Tm₂GeI₂ in #166
functional: r2SCAN+rVV10 shifted to the HSE06 gap
zero-frequency electronic refractive index: 3.27
high-frequency relative permittivity: 10.7
n at 589 nm: 2.81
birefringence Δn at long wavelengths: 0.742
589 nm birefringence: 0.463
energy at which direct absorption first reaches 1 per micrometre: 1.05 eV